Crystal & Symmetry & System & Functional & Remark & Surface energy [J/m2] \\
\hline
Ba2MgB2S6 & C2/m & (100) surface plane, slab thickness = 5.0 Å & HISS+SOC & doubtful: it includes the strain energy of another functional's geometry & 0.48 \\
Hf2TiMoSi2 & P2_1/m & (010) surface plane, slab thickness = 10.5 Å & PET-MAD-S 1.6 (machine-learned potential) & - & 2.57 \\
Ti3InN & C2/m & (100) surface plane, slab thickness = 8.9 Å & DFT-r2SCAN & - & 1.68 \\
CoNiCu3 & R3m & (11-20) surface plane, slab thickness = 3.7 Å & r2SCAN+rVV10 & doubtful: it includes the strain energy of another functional's geometry & 2.39 \\
MgZnSe2 & Pmn21 & (100) surface, 10.2 Å film & r2SCAN+D3(BJ) & doubtful: it includes the strain energy of another functional's geometry & 0.60 \\
KPF6 & R-3 & (11-20) surface, 3.7 Å film & DFT-r2SCAN & - & 0.13 \\
SrCaSi & F-43m & (110) surface plane, slab thickness = 12.9 Å & vdW-DF-C09 & doubtful: it includes the strain energy of another functional's geometry & 0.87 \\
Hf3AuGa3 & C2/m & (001) surface plane, slab thickness = 12.5 Å & DFT-r2SCAN & - & 2.09 \\
MgNbRuAl & F-43m & (110) surface plane, slab thickness = 13.3 Å & r2SCAN+rVV10 & doubtful: it includes the strain energy of another functional's geometry & 2.25 \\
Fe2Pd3Ni & C2/m & (100) surface, 3.9 Å film & PET-OMat-S (machine-learned potential) & - & 1.79 \\
Y2Al & Pnma & (001) surface plane, slab thickness = 4.7 Å & DFT-PBEsol & - & 1.32 \\
ScIn2GaN4 & C2/m & (010) surface plane, slab thickness = 8.0 Å & PET-MAD-S 1.6 (machine-learned potential) & - & 2.14 \\